TaTiMo2 (C2/m) by BEEF-vdW -> heat of formation -0.07 eV per atom
orthorhombic lithium indium disulfide (Pmn21) by PET-OMAD-S (machine-learned potential) -> heat of formation -0.87 eV per atom
rhombohedral Pb3Se4Sn (R-3m) by optB88-vdW (remark: doubtful: it includes the strain energy of another functional's geometry) -> heat of formation -0.56 eV per atom
monoclinic N2OTi2 (C2/m) by RPA@r²SCAN -> heat of formation -1.90 eV per atom